Calculated properties

| formula | symmetry | case | method | remark | result | lab value |
|---|---|---|---|---|---|---|
| Fr$_2$Ni$_3$Te$_4$(110) | Fmmm, #69 | t$_{film}$ = 8.6 Å | r2SCAN | - | surface energy 0.56 J/m^2 | - |
| MgAlGaGeN$_4$ | Ima2, #46 | - | r2SCAN | - | Al–neighbour distance averaged over the 4 closest atoms 1.906 Å | - |
| Rb5Cl4I | C2/m | (100) surface, 20.5 Å film | LDA | - | CBM depth below vacuum 1.39 eV | - |
| BeCdSSe | P3m1 | (11-20) surface, 13.3 Å film | PBEsol | - | surface energy -0.01 J/m^2 | - |
| Pd$_6$Ag$_2$B(111) | Fm$\bar{3}$m, #225 | t$_{film}$ = 13.9 Å | r2SCAN | - | work function Φ 4.84 eV | - |
| Ti$_3$Al | P6$_3$/mmc, #194 | - | r2SCAN | - | unit cell dimension a 5.750 Å; cell parameter along the c axis 4.628 Å | a = 5.77, c = 4.62 Å (DO19) |
| MgAg$_2$SiSSe$_3$ | Cm, #8 | - | r²SCAN+SOC | doubtful: it includes the strain energy of another functional's geometry | formation energy per atom -0.64 eV/atom | - |
| MgHf$_{12}$Al$_3$ | P4/mmm, #123 | neutral Al antisite on the Hf site ($\mathrm{Al_{Hf}}$) (site 2 of 5), 32-atom host supercell | PBEsol | - | density of states within about 0.4 eV of the Fermi energy 0.785 states/eV per atom | - |